an interstitial O2 molecule in amorphous InGaZnO4 of low density (5.24 g/cm³), at a site beside a void where it rests at charge 0 as a triplet O2 molecule, with O bonded to no metal, and O bonded to no metal, Fermi level at the conduction band minimum, against O2 gas | HSE06 (relaxed in HSE06) (remark: a learned potential made the glass; not checked against measurements, and a related check on crystals missed; without dispersion; one site in one model; includes a lasting rearrangement of the glass) | E<sub>f</sub> (q = -1): -0.58 eV | E<sub>f</sub> (q = -2): -0.85 eV
SiOC(CH3)(CHC(CH3)(O)) adsorbed on Mo(110) | RPBE//rev-vdW-DF2 (remark: the same calculation in rev-vdW-DF2 missed its lab check; some starts fell apart, so it may be short-lived) | ΔE<sub>form</sub> (ref. CH<sub>4</sub>(g), H<sub>2</sub>O(g), SiH<sub>4</sub>(g), H<sub>2</sub>(g)): 5.14 eV